Within PET-OMat-S (machine-learned potential), orthorhombic Pd₃Nb₂Se₈ (Pbam, no. 55) is found to have an E_form of -0.6 eV per atom.
Within DFT (PBEsol), monoclinic ordered Ge₁.₅Si₁.₅N₄ (C2, no. 5) (ε_[001] = -1.5%, uniaxial) is found to have an average electron effective mass of 0.38 mₑ.
Within DFT (PBEsol), trigonal Cd₂Zn₂S₃Se (P3m1, no. 156) (+1.5% biaxial strain in (0001), no Poisson relaxation) is found to have an E_strain of 4.398 meV atom⁻¹ and a ⟨σ_∥⟩ (tension positive) of 2.010 GPa.
Within DFT (PBE), rhombohedral Y₂Sc₂InN₅ (R3m, no. 160) is found to have a hole effective mass (harmonic mean over directions) of 0.421 mₑ.
monoclinic InScO₃ (C2/m, no. 12) was studied in SevenNet-0+D3(BJ) (machine-learned potential), where its E_form equals -2.6 eV per atom.
Within rev-vdW-DF2, rhombohedral SnGeBi₂Te₅ (R3m, no. 160) (-1.2% isotropic strain within the (0001) plane) is found to have a cell volume per atom of 33 Å^3/atom.
A 2D sheet of indium sesquitelluride (+2% in-plane biaxial strain) was studied in PBEsol+D3(BJ), where its electron work function equals 5.3 eV.
Within DFT (PBE), monoclinic ScGa₂AlN₄ (Cm, no. 8) is found to have an E_form of -0.7 eV per atom.